compound; space group; system; functional; remark; result
Y2V2O7; Fd-3m; pressure: 6 GPa; HSE06; -; maximum site-projected spin moment 0.994 Bohr magnetons
Ca2LaRuO6; P-1; -; LDA; -; maximum site-projected spin moment 1.906 Bohr magnetons
Na2NiSnO4; P2/m; up-up-down spin configuration; PBEsol; -; "maximum site-projected spin moment 1.521 Bohr magnetons; energy measured from the state obtained with initially parallel spins -10.01 meV per Ni atom"
KTlInTiCl6; R3; +1% isotropic strain within the (11-20) plane; HSE06; -; "maximum site-projected spin moment 0.878 Bohr magnetons; strain energy per atom -0.513 meV per atom; mean in-plane stress σ∥ (positive = tensile) 0.162 GPa"
BaPbMnO4; I4mm; -; mBJ; -; maximum site-projected spin moment 2.486 Bohr magnetons
La2CoCrO6; R-3; -; BEEF-vdW; -; maximum site-projected spin moment 2.619 Bohr magnetons
SnB2VO6; R-3; -; OFR2; -; maximum site-projected spin moment 0.998 Bohr magnetons
Mg2RuFeO6; R3; R3 order with 77% unlike pairs; MGGAC; doubtful; maximum site-projected spin moment 4.128 Bohr magnetons
KRbU2O6; Fm-3m; +1% uniaxial strain along [111]; HSE06; -; maximum site-projected spin moment 0.875 Bohr magnetons
MgMnW2O8; P2; up-up-down spin configuration; PBEsol+SOC; -; "maximum site-projected spin moment 4.263 Bohr magnetons; maximum on-site orbital magnetic moment (absolute value) 0.011 Bohr magnetons; energy difference ΔE with respect to the FM-initialised solution -20.39 meV per Mn atom"
MnI3; P63/mcm; -; SCAN; -; maximum site-projected spin moment 4.071 Bohr magnetons
Mg3MnO4; Cmmm; -; AM05; not the ground state; maximum site-projected spin moment 4.391 Bohr magnetons
K4CuP2; R-3m; -; HSE06; -; maximum site-projected spin moment 0.187 Bohr magnetons
Na2MnTeO6; R3; ↑↓↑↓ spin stacking of (10-11) planes; PBEsol; -; "maximum site-projected spin moment 2.651 Bohr magnetons; energy relative to the FM-initialized state -7.08 meV per Mn atom"
VZrS2Se2; P-3m1; pressure: 1 GPa; revTPSS; -; maximum site-projected spin moment 1.163 Bohr magnetons
BaCu3O4; Cmmm; -; OFR2; doubtful; maximum site-projected spin moment 0.433 Bohr magnetons